Within ωB97X-D3(BJ), the product complex of the gas-phase ligand exchange Ta((CH3)3CN)(N(CH3)2)3 + SiH2I2 → Ta((CH3)3CN)(N(CH3)2)2I + SiH2IN(CH3)2 (singlet) is found to have a distance between the Ta and N atoms whose bond is broken in the reaction of 2.33 Å, a Mayer bond order of the reaction's scissile Ta–N bond of 0.42, a distance between the Si and I atoms whose bond is broken in the reaction of 5.12 Å, a Mayer bond order of the reaction's scissile Si–I bond of 0.00, a Ta–I separation for the bond created by the reaction of 2.72 Å and a MBO of the Ta–I bond that forms in the reaction of 1.00.
Within ωB97X-D3(BJ), the gas-phase proton-transfer reaction Ta(NH$_{2}$)$_{3}$Cl$_{2}$ + NH$_{3}$ → Ta(NH$_{2}$)$_{4}$Cl + HCl is found to have a Ta-N distance (new bond, first product) of 1.99 Å, a BO_Mayer(Ta–N) of the new bond in product 1 of 1.22, a Ta Hirshfeld charge (first product) of 0.73 e, a length of the newly formed H–Cl bond in the second product of 1.28 Å and a Mayer bond order between the newly bonded H and Cl atoms in the second product of 0.99.